Simulation summary

DFT-HSE06 predicts that Tl2CuPdF6 (#139) has a calculated band gap of 3.2 eV.
DFT-r2SCAN predicts that Rh5Pt6Cu (#71) has a maximum ρλ over the transport axes of 9.36 ×10⁻¹⁶ Ω m² and a spin polarization P of the electric current of 8 %.
DFT-r2SCAN gives Sr2Ga2Ge (C2/m) an imaginary dielectric function ε2 (interband only) at 3 eV of 12 and an imaginary dielectric function ε2 (interband only) at 5 eV of 5.8.
DFT-r2SCAN gives ZrPS (Immm) an avg. Bader charge (Zr) of 1.98 e, an avg. Bader charge (P) of -0.88 e and an avg. Bader charge (S) of -1.10 e.
DFT-r2SCAN predicts that ZrIr2In7 (#139) has a shear modulus of 44.4 GPa, a Young's modulus of 117 GPa, a Poisson's coefficient ν of 0.31, a theoretical density of 9.78 g cm⁻³, an inverse volume compressibility of 103 GPa and a universal elastic anisotropy (AU) of 0.06.
DFT-r2SCAN predicts that KDy(CO3)2 (#15) has a conduction-band effective mass 3° off the bc-plane normal of 0.97 mₑ, an electron mass parallel to the b-axis of 1.0 mₑ and an electron effective mass in a direction tilted 3 degrees from the c axis of 2.7 mₑ.
DFT-r2SCAN predicts that HfPtAu2 (Pmmn) has a λ at the reflectance dip of 740 nm and a reflectance at the dip of 41 %.
DFT-r2SCAN predicts that Mn4Co3Rh (#139) has a plasma frequency ωp of 4.29 eV, a Fermi-surface rms average of vF of 3.67 ×10⁵ m/s, a λ × ρ0 of 11.0 ×10⁻¹⁶ Ω m², a smallest principal plasma frequency of 4.22 eV, a largest principal plasma frequency of 4.33 eV and a ρλ product along the best axis of 10.6 ×10⁻¹⁶ Ω m².